DFT results

crystal  space group  system  theory  remark  result
bare TiN(100)  -  RuO4 adsorbed on a full inhibitor layer of pyridine (bound by pyridine → C5H4N* + ½ H2; 4.5 per nm²), less one molecule per cell,, 1.78 nm² cell  r²SCAN+rVV10  not checked against measurements; its electronic state is in doubt  molecular ΔE$_{ads}$ (negative for binding) -5.69 eV
Mg atom inserted into amorphous Ti$_{37}$Al$_{27}$C$_{36}$  -  relaxed from the largest voids, mean over sites  RPBE on r²SCAN geometries  the same calculation in r2SCAN missed its lab check; a learned potential made the glass; single hops understate the barrier to diffusion  E$_{m}$ of the easiest single hop 1.11 eV; transition-state solution energy for the easiest hop, relative to bulk magnesium 1.82 eV
cobalt monosilicide  P2$_{1}$3, no. 198  oxygen trapped by the cobalt vacancy  r²SCAN  not checked against measurements  log₁₀ c$_{v}$ for 50% O trapping at 100 °C (c$_{v}$ in vacancies per host atom) -23.7; log₁₀ c$_{v}$ for 50% O trapping at 400 °C (c$_{v}$ in vacancies per host atom) -13.4; log₁₀ c$_{v}$ for 50% O trapping at 800 °C (c$_{v}$ in vacancies per host atom) -8.6
polar o-HfO$_{2}$ with 3.12% of the cations replaced by Mg and 1.56% of the O sites left vacant as compensation  -  (001) film at -2% biaxial strain, one quasi-random Hf31MgO63 cell, uniform polarization reversal through the tetragonal structure  DFT-LDA  not checked against measurements  polarization reversal barrier 60.7 meV per formula unit; end-point energy difference of the switching path (final minus initial) at fixed dopant arrangement 11.2 meV per formula unit; half of the polarisation reversal 2P_s along the c-axis 57.8 μC/cm²
HNEt2 adsorbed on Si0.5Ge0.5(100)-(2×1), with one H on each dimer atom  -  coverage 0.82 per nm², intact  rev-vdW-DF2//r²SCAN+rVV10  not checked against measurements; one random arrangement of the alloy  E$_{ads}$ (negative for stable adsorption) -0.37 eV
WCl$_{4}$(AsH$_{3}$)⁺ formation from gas-phase WCl$_{5}$(AsH$_{3}$) (e⁻ + WCl$_{5}$(AsH$_{3}$) → WCl$_{4}$(AsH$_{3}$)⁺ + Cl + 2e⁻)  -  -  PBE0-D3(BJ)//ωB97X-D3(BJ)  not checked against measurements  thermochemical threshold at 0 K 10.35 eV
nickel monoaluminide  Pm$\bar{3}$m, no. 221  isolated 0.61 nm thick (110) slab, 3 atomic layers, with 8.6 F atoms/nm² adsorbed in an ordered layer on the top face, 300 K, current along [1-10]  PBEsol on rescaled r²SCAN geometries  not checked against measurements  ballistic-limit G/W 7.10 G₀/nm; ballistic conductance per unit area 0.907 ×10¹⁵ S/m²; ballistic conductance per unit area relative to bulk 0.879; relative conductivity σ/σ$_{bulk}$ (constant-τ approximation, same τ for both) 0.707; ballistic conductance relative to the clean film along the same crystal direction 1.03
C–H bond cleavage in EtCpH* to give (EtCp)* and H* over Ir(211)  -  EtCpH: 1-ethylcyclopentadiene  rev-vdW-DF2  -  stretched C-H bond length in the TS geometry (bond breaking) 1.46 Å; abs(ν$_{imag}$) at the TS, rigid slab 679 cm-1; q$_{Bader}$(ads) at the TS -0.07 e; ΔZPE‡ (forward) -0.13 eV
the reaction NbH3Cp2* + H* → NbH3(Cp)* + CpH* on Si-terminated NbSi2(10-12)  -  -  harmonic transition-state theory on optB88-vdW//rev-vdW-DF2  the same calculation in rev-vdW-DF2 missed its lab check on barriers; the surface itself rearranges; the saddle is only one stage's, and another may be higher; the barrier may be far too high, as the path may not begin at the reactant's lowest pose; DFT didn't follow the whole path  base-10 logarithm of the per-site reverse rate constant in s⁻¹ at 300 °C and unit coverages -10.1
amorphous Si$_{3}$N$_{4}$ with NH$_{2}$ and NH surface densities of 4.3 and 4.3 nm⁻², respectively  -  C atom (in C6MoO6; bonded to O and Mo, and to N of the surface) of reacted Mo(CO)6 (turned into C6H2MoNO6 (with NH2 from the slab, on Si)), coverage 0.86 per nm²  r²SCAN on r²SCAN+rVV10 geometries  one small patch, and a learned potential made the glass; the surface is metastable, as it has a lower form; other products may be lower  ground-state Bader charge of C 1.05 e
C_ad on free-standing ML h-BN  -  -  HSE  the conduction band edge is a weakly bound state; such values missed their lab check  E$_{c}$ − ε(0/+1) 4.87 eV; E$_{c}$ − ε(-1/0) 2.29 eV
Ruddlesden-Popper Sr5Ti4O13  -  (001) film at +2% biaxial strain, space group Cmc21  r²SCAN+rVV10  not checked against measurements  O character of the VBM 0.98; fractional contribution of titanium to the conduction band edge 0.90; fractional contribution of oxygen to the conduction band edge 0.06